First-principles data

Formula & Space group & Theory & γ$_{surf}$ [J/m2] \\
\hline
SrBe$_2$Si$_2$O$_7$ (010) surface & Pmn2$_1$, orthorhombic & r2SCAN & 0.91 \\